First-principles data

Within r2SCAN+rVV10, rhombohedral Ca₂SeAt₂ [R-3m] is found to have a volume of 35.2 Å³/atom.
tetragonal YAgHg₂F₈ [I422] was studied in r2SCAN meta-GGA, where its volume equals 14.3 Å³/atom.
hexagonal Ca₃Rh₉Sn₃Si₂ [P-62m] was studied in r2SCAN meta-GGA, where its volume equals 16.9 Å³/atom.
HfNb2Fe9 [R-3m] was studied in r2SCAN meta-GGA, where its volume equals 13.5 Å³/atom.
Within r2SCAN meta-GGA, cubic DyNiBi [F-43m] is found to have a volume of 22.1 Å³/atom.
monoclinic YCoSn [C2/m] was studied in r2SCAN meta-GGA, where its volume equals 20.8 Å³/atom.
monoclinic HfZrTiNiPd₃As₄ [Pm] was studied in r2SCAN meta-GGA, where its volume equals 17.1 Å³/atom.
Within r2SCAN meta-GGA, ScTiRh [P4/nmm] is found to have a volume of 17.1 Å³/atom.